Simulation summary

We ran PBEsol on Ge4Si (R-3m) and found that its θ_D from the mean sound velocity is 388.6 K.
We ran PBE on BiLi6CsO6 (R-3m, #166) and found that its θ_D from the mean sound velocity is 470.3 K.
When TaSi3Ge4 (Amm2, #38) is calculated with GFN1-xTB (tight binding), the θ_D from the mean sound velocity is 228.0 K.
When ordered Si0.5Sn0.5 (Imm2, #44) is calculated with PBEsol, the θ_D from the mean sound velocity is 305.4 K.
We ran PBEsol on GeSb2O6 (R3, #146) and found that its θ_D from the mean sound velocity is 342.2 K.
We ran PBEsol on MnMgF4 (Cmmm, #65) and found that its θ_D from the mean sound velocity is 464.6 K.
We ran PBEsol on TaN (P63mc) and found that its θ_D from the mean sound velocity is 339.7 K.
We ran PBE on In6As5Sb (Pm) and found that its θ_D from the mean sound velocity is 222.7 K.